Simulation summary

Task: estimate the PBEsol result for a tetragonal CdZn4Se4Te(100) slab in No. 119 (film thickness 8.2 Å).
Answer: ionization potential 5.40 eV